compound & space group & system & theory & remark & result \\
\hline
WMo4N5 & P-6m2 & neutral missing Mo atom (V_Mo) (site 1 of 2), 40-atom cell & optB88-vdW & doubtful: the cells may differ in a second way, such as a distortion that only some of them made, so their differences needn't come from the stated change & N(E) within ~0.4 eV of E_F 0.458 states/eV per atom \\
YSc4In3N8 & Pm & neutral Y antisite on the In site (Y_In) (site 2 of 3), 32-atom cell, from the pure elements & AM05 & doubtful: it includes the strain energy of another functional's geometry & defect formation energy -4.20 eV \\